| Compound | System | Theory | Result |
|---|---|---|---|
| transition state for diffusion of H into the stepped Ir(211) surface | weakest-bound atom of a 9.6 atoms/nm² H adlayer (7 per supercell), between its preferred adsorption site and its preferred subsurface site in the top 2.15 Å, others still adsorbed | rev-vdW-DF2 | lower of the two H vibrational frequencies perpendicular to the path (host atoms fixed) 1564 cm⁻¹; H vib. freq. (fixed host, higher of 2 modes ⊥ to path) 1657 cm⁻¹ |
| subsurface interstitial H under the Rh(111) surface | the most weakly bound atom of an adsorbed layer of 14.2 H atoms/nm² (8 per cell), with the others left on the surface, most stable site up to 2.15 Å deep | rev-vdW-DF2 | vibrational wavenumber of H in the frozen host (lowest of its three modes) 654 cm⁻¹; middle of three vibrational eigenfrequencies with only the H atom free to move 741 cm⁻¹; highest of the three H normal-mode frequencies in a rigid host 751 cm⁻¹ |